First-principles data

We ran r2SCAN+U on Cs3NaPu2Cl9 (P-3m1) and found that its magnetic moment per atom is 0.00 Bohr magnetons per atom.

When V2WBr12 (C2/m) is calculated with r2SCAN+U+rVV10, the magnetic moment per atom is 0.27 Bohr magnetons per atom.